Simulation summary

Crystal	Symmetry	Case	Functional	Remark	Formation energy per atom [eV/atom]	expt.
ordered Cs0.25Rb0.25K0.5NaSe	I4mm	-	DFT (PBEsol)	-	-1.08	-
rutile-type CaCl2	-	-	HSE06 hybrid DFT	-	-2.58	CaCl2 (Pnnm): formation enthalpy = -794.6 kJ/mol (298.15 K)
Ni3Ge4 (nickel germanide)	C2/m	-	PET-OMat-S (machine-learned potential)	-	-0.25	-
intermetallic Y3PdIn2Al3	P-62m	-	vdW-DF3-opt2	doubtful: it includes the strain energy of another functional's geometry	-0.67	-
Heusler ScPd2Sn	-	-	r2SCAN meta-GGA	-	-0.90	-
NaBeP (sodium beryllium phosphide)	P4/nmm	-	DFT (PBEsol)	-	-0.47	-
ErAgSi (erbium silver silicide)	P-62m	-	MACE-MPA-0 (machine-learned potential)	-	-0.60	-
La3BiIn4O12 (lanthanum bismuth indium oxide)	Pm	-	r2SCAN-L	doubtful: it includes the strain energy of another functional's geometry	-2.44	-
Ti3Ta2NbGeSi2	Amm2	-	DFT (PBEsol)	-	-0.65	-
intermetallic Nb8Mo6IrRu	Fmmm	-	MS1	doubtful: it includes the strain energy of another functional's geometry	-0.24	-
Pb2HgSnTe2Se2	P2/m	-	DFT-LDA	doubtful: it includes the strain energy of another functional's geometry	-0.30	-
Ti5S4 (titanium sulfide)	I4/m	-	TM	doubtful: it includes the strain energy of another functional's geometry	-1.39	-
IrInO4 (iridium indium oxide)	I4_1md	-	TM	doubtful: it includes the strain energy of another functional's geometry	-1.07	-
Ba2SH2	P-3m1	-	TPSS	doubtful: it includes the strain energy of another functional's geometry	-1.22	-
CrB-type YSi	Cmcm	-	HSE06 hybrid DFT	doubtful: it includes the strain energy of another functional's geometry	-0.94	formation enthalpy = -135 kJ/mol (298 K)
BaAuGe2 (barium gold germanide)	Cmcm	-	DFT (PBEsol)	-	-0.58	-
SrCaSn	Pnma	-	HSE06 hybrid DFT	-	-0.74	-
ordered Ba0.5Sr0.5	Fd-3m	-	r2SCAN+SOC	-	0.00	-
intermetallic Ta2Ni3Rh	Amm2	-	optPBE-vdW	-	-0.38	-
intermetallic Ni3Cu	Imm2	-	PET-OMat-S (machine-learned potential)	-	0.04	-
intermetallic Hf2IrPd	Cmcm	-	DFT (PBEsol)	-	-0.80	-
intermetallic FePt4Ni4	I4/mmm	-	r2SCAN+rVV10	-	-0.20	-
intermetallic Sc3Pd2	P4/mbm	-	PET-MAD-S 1.6 (machine-learned potential)	-	-0.73	-
Au2In3Sb (gold indium antimonide)	P-4m2	-	r2SCAN meta-GGA	-	-0.21	-
ordered Hf1.5Ti1.5Al0.75In0.25	Fmm2	-	MS-PBEl	doubtful: it includes the strain energy of another functional's geometry	-0.19	-
ordered WSe0.5Te1.5	P2_1/m	freestanding sheet, 1-layer slab	DFT-LDA	doubtful: it includes the strain energy of another functional's geometry	-0.16	-
RuPdAs (ruthenium palladium arsenide)	F-43m	-	r2SCAN+SOC	doubtful: it includes the strain energy of another functional's geometry	-0.23	-
ordered Ba0.5Sr0.5Cu3O4	Immm	-	DFT (PBEsol)	doubtful	-1.14	-
D019 Ni3Sn	-	-	r2SCAN meta-GGA	-	-0.13	formation enthalpy = -24.6 kcal/mol (MgCd3 type, 298 K)
B5PAs3Sb	R3m	-	DFT (PBEsol)	-	0.03	-
intermetallic AuAg2In	I-4m2	-	PET-OMat-S (machine-learned potential)	-	-0.11	-
Nb2Rh2InSb	I-42d	-	WC	doubtful: it includes the strain energy of another functional's geometry	-0.38	-